Simulation summary

1. Sn2ZrS4Te2 in P-3m1: r2SCAN+rVV10 volume per atom 26.0 Å³/atom
2. Pb3Mg2Se5 in R-3m, +2% biaxial strain in the (11-20) plane: DFT (PBEsol) volume per atom 25.7 Å³/atom
3. ScPt2Zn in Fm-3m: hybrid DFT (HSE06) volume per atom 16.0 Å³/atom
4. Co3GaAl2 in I4/mmm, I4/mmm order with 56% unlike pairs: N12 volume per atom 11.3 Å³/atom
5. Ca2Zn4AlSn3 in C222: PET-OMat-S (machine-learned potential) volume per atom 22.8 Å³/atom
6. BaSrLi2P2 in P-3m1: DFT (r2SCAN) volume per atom 23.8 Å³/atom
7. Rb2Al2BiAsH2 in Pm: PET-MAD-S 1.6+D3(BJ) (machine-learned potential) volume per atom 25.4 Å³/atom
8. Ni6IrPt in P4/mmm: DFT (PBEsol) volume per atom 11.5 Å³/atom
9. La2YAlO6 in I4/m: MACE-MPA-0 (machine-learned potential) volume per atom 13.2 Å³/atom
10. Ag2PbSiO4 in I-4: PET-MAD-S 1.6 (machine-learned potential) volume per atom 14.4 Å³/atom
11. BaBiTe2F in C2/m: PET-MAD-S 1.6+D3(BJ) (machine-learned potential) volume per atom 31.4 Å³/atom
12. C4F6 in R-3m, +3% biaxial strain in the (0001) plane: PBEsol+D3(BJ) volume per atom 12.7 Å³/atom
13. Mn3Fe2Ni2 in R3m: MEAM (force field) volume per atom 11.8 Å³/atom
14. RuGe in C2/m, +2% uniaxial strain along [001]: PET-OMAD-S (machine-learned potential) volume per atom 14.9 Å³/atom
15. HfTiNi2Si2 in R3m, -1.5% biaxial strain in the (0001) plane: hybrid DFT (HSE06) volume per atom 14.6 Å³/atom
16. CN in P63mc: DFT (PBEsol) volume per atom 6.2 Å³/atom
17. CS2 in P42/mnm: DFT (LDA) volume per atom 23.0 Å³/atom
18. UCoP2 in P4/nmm, +3% uniaxial strain along [001]: DFT (PBEsol) volume per atom 15.2 Å³/atom
19. GaAl3N3Sb in Cm: DFT (r2SCAN) volume per atom 15.8 Å³/atom
20. PtAu5 in P-62m, -3% uniaxial strain along [1-100]: DFT (r2SCAN) volume per atom 17.1 Å³/atom
21. InGa2Al3As6 in P3m1: DFT (r2SCAN) volume per atom 23.7 Å³/atom
22. WRu3 in Imm2, -4.5% uniaxial strain along [001]: PET-OMAD-S (machine-learned potential) volume per atom 13.7 Å³/atom
23. PtS2O8 in C2/m: rev-vdW-DF2 volume per atom 13.2 Å³/atom
24. V3SnO8 in P2, +0.75% biaxial strain in the (100) plane: DFT (r2SCAN) volume per atom 10.4 Å³/atom